Calculated properties

formula & case & method & total spin-up minus spin-down population of the Si atoms [electrons] & total spin-up minus spin-down population of the Y atoms [electrons] \\
\hline
Si & yttrium interstitial defect, +2 charge state, S = 1/2, near-C3v symmetry & r2SCAN on HSE06 geometries & 0.83 & 0.17 \\